First-principles data

formula, space group, system, method, remark, result
WMoSe3Te, No. 164, -, MN15, -, theoretical widest gap near the Fermi level 2.604 eV; theoretical gap between filled and empty levels 2.604 eV
Ga2SiS, No. 122, -, HSE06 hybrid DFT, -, theoretical widest gap near the Fermi level 2.083 eV; theoretical gap between filled and empty levels 2.083 eV
Ca4Ni, No. 166, "cobalt atom occupying a nickel lattice site, 1 out of 7", HSE12s, -, density of states within about 0.4 eV of the Fermi level 0.616 states/eV per atom
Sc2Cu2Sn, P4/mbm, "(100) surface, 10.6 Å film", N12, -, work function 3.15 eV
CuAu-ordered CuInS2, -, "chromium atom occupying an indium lattice site, 1 out of 8", r2SCAN meta-GGA, -, lattice constant a 3.893 Å; lattice constant c 5.507 Å; mean distance from the doped site to its 4 nearest neighbours 2.340 Å; change in volume per atom -1.661 %
La2Pd7PtAl6, No. 6, -, DFT (PBEsol), -, volume 17.3 Å³ per atom
Ca3Cu2O4Br2, No. 139, "atomically thin sheet, 2 ML", r2SCAN+D3(BJ)-ATM, -, cleavage energy 0.26 J/m²
Cd6S5Se, No. 21, "neutral vacancy on the cadmium sublattice (next to 4 S), relative to the pure elements, supercell of 24 atoms", DFT-LDA, doubtful, defect formation energy 3.93 eV
Li2PdI6, No. 162, -, HSE06+D3, -, theoretical smallest direct gap 1.527 eV
Y3C2, R-3m, "(11-20) surface, 9.0 Å film", HSE06 hybrid DFT, -, density of states within about 0.2 eV of the Fermi level 0.238 states/eV per atom
MgZnAg4Si2S8, Amm2, -, DFT (PBEsol), -, mean electron mass 0.20 electron masses
Mg5Zn, No. 155, "neutral vacancy on the magnesium sublattice (next to 10 Mg and 2 Zn), supercell of 48 atoms, under zinc-rich conditions", PET-MAD-S 1.6 (machine-learned potential), -, defect formation energy 0.74 eV
Y2IrAuC, No. 123, "nickel atom occupying a gold lattice site, 12.5% Ni-doped", MGGAC, -, density of states within about 0.4 eV of the Fermi level 0.360 states/eV per atom
Ag2HgGeSe2Te2, No. 42, -, PET-OMAD-S (machine-learned potential), -, volume 28.6 Å³ per atom
IrRhZnSn, F-43m, "(110) surface, 6.6 Å film", TM, -, work function 4.82 eV
LaY2Cu (110), No. 123, 9.9 Å slab, HSE06 hybrid DFT, doubtful: it includes the strain energy of another functional's geometry, surface energy 0.84 J/m²
ScRhAu2, No. 123, -, r2SCAN meta-GGA, -, density of states within about 0.4 eV of the Fermi level 0.166 states/eV per atom
GeSi5C5Sn, No. 143, "phosphorus atom occupying a silicon lattice site (site 1 of 3), 1 out of 15", PET-OMat-S (machine-learned potential), -, substitution energy 0.89 eV
FeCo3Ge, Cmcm, -, DFT (PBEsol), -, bulk modulus 219 GPa
MgSc3Ru2Ir2Zn4, No. 8, -, PET-OMat-S (machine-learned potential), -, bulk modulus 124 GPa
SnInO4, No. 119, "germanium atom occupying a tin lattice site, 1 out of 5", DFT (PBEsol), -, substitution energy -0.03 eV
GaGe2Bi, -, "(110) film, about 8 Å thick", WC, -, density of states within about 0.2 eV of the Fermi level 0.219 states/eV per atom
Ba2Sr2Ca3, No. 166, "neutral antisite calcium on the barium sublattice, calculated in a cell of 28 atoms", r2SCAN meta-GGA, doubtful: the result may have an error that comes from the set-up or the analysis, mean outward shift of the defect site's first shell of neighbours -0.049 Å
Co2Pt3Ni, P-3m1, "(0001) surface, 6.4 Å film", PET-OMat-S (machine-learned potential), -, surface energy 1.22 J/m²